Computed values

| Crystal | Space group | System | Method | Remark | Result | measured |
|---|---|---|---|---|---|---|
| (110) ordered Mg₀.₅Cd₀.₅Se surface | I4̄2d | 8.5 Å film | DFT (r2SCAN) | - | ionisation energy 6.35 eV | - |
| rutile-type ruthenium dioxide | - | Oᵢ⁰ center, 24-atom cell, Ru-rich | DFT (LDA) | doubtful: it includes the strain energy of another functional's geometry | formation energy E_f 4.52 eV | - |
| InGa₃Al₂N₆ | Cm | - | DFT (LDA) | - | lattice constant a 11.76 Å; unit-cell edge length b 3.184 Å; lattice constant c 7.584 Å | - |
| Cr6CdGe | Pm-3 | neutral Ge-on-Cd antisite, 32-atom cell | DFT (PBEsol) | - | density of states within about 0.4 eV of the Fermi energy 0.771 states/eV per atom | - |
| PbSnO₂ | Pmm2 | V_Pb⁰ center (site 1 of 2), 24-atom cell, from the pure elements | rVV10 | - | formation energy E_f 2.86 eV | - |
| Sb₂Se₃ (antimony selenide) | Pnma | 2D form, 3 layers | rev-vdW-DF2 | - | E_vac − E_CBM 4.62 eV | Sb2Se3 (Pnma): electron affinity 4.15 eV |
| Zn₄PbGe₃O₈ | - | 2D form | AM05 | - | calculated electronic band gap 1.93 eV | - |
| HfRh3 | Pm-3m | - | DFT (PBE) | - | heat of formation -0.74 eV/atom | - |